compound	space group	system	experiment	theory	remark	result
Sn₄Cu	Ccce	-	-	r2SCAN+SOC	-	calculated band gap 0.00 eV
AgBaAs	P6₃/mmc	(112̄0) face, 9.1 Å thin film	-	r2SCAN	-	calculated smallest direct gap 0.696 eV
germanium(IV) nitride	I4̄3d	N-site C (CN), 1 out of 16	-	PBE	-	calculated largest eigenvalue gap in the neighborhood of the Fermi level 0.872 eV; calculated energy gap between occupied and unoccupied states 0.872 eV
SnSiO₄	Cmmm	(010) face, 6.4 Å thin film	-	PBE0@PBE	-	calculated smallest direct gap 4.114 eV
SnKAs	P6₃mc	(101̄0) face, 3.6 Å thin film	-	LDA	doubtful: it includes the strain energy of another functional's geometry	specific surface energy 0.53 J m-2
wurtzite cadmium selenide	P6₃mc	(112̄0) face, 4.3 Å thin film	CdSe (hexagonal, P63mc): electron affinity 4.95 eV	PBEsol	-	electron affinity 3.75 eV
Sr2TiSnO6	I4/m	(100) surface, 11.2 Å film	-	PBEsol	-	valence band maximum below the vacuum level 6.33 eV
PbSi4C5	R3m	neutral Si vacancy (site 4 of 4), 30-atom cell	-	HSE06	doubtful: the step to a band edge, which was taken from another method's bands, may not hold here	calculated energy gap between occupied and unoccupied states 0.000 eV
Tl3AsSeS2	Cm	-	-	PBEsol	-	hole conductivity effective mass (directional harmonic mean) 0.617 m_0; Hill shear modulus 9.58 GPa; Young's modulus (Voigt–Reuss–Hill average) 25.43 GPa; maximum zone-centre vibrational frequency of the computational cell 345.2 1/cm; ν_VRH 0.328; isotropic aggregate V_P 2.240 km s⁻¹
2H-NbLiS₂	-	neutral Li-on-Nb antisite defect (LiNb), 32-atom supercell	-	PBE	doubtful	total spin magnetic moment of the cell 0.373 μ_B; highest spin magnetic moment among all atomic sites 0.067 μ_B
Nb₃TaLi₂Na₂O₁₂	R3	-	-	r2SCAN+D3(BJ)	-	average electron effective mass 1.48 m_0
KNaTaNbO6	F-43m	W substituting for Nb, 1 in 4	-	PBE	doubtful: it includes the strain energy of another functional's geometry	substitution energy E_sub 1.90 eV